First-principles data

α-cristobalite SiO2(101) with 4.9 single silanols per nm², band of the Si-O stretch of O bonded to Ru and Si (one mode per cell) at the reacting site after the step O-H* + RuCp2 → O-Ru(C5H5)* + CpH, 1.6 nm² cell; rev-vdW-DF2 (remark: the product may have lower forms); mean bond length ⟨r⟩ of the stretching bonds: 1.605 Å